Q: What does PBEsol give for Cu2ZnSiTe4 (Aem2)?
A: The mean atomic volume is 26.0 Å³/atom.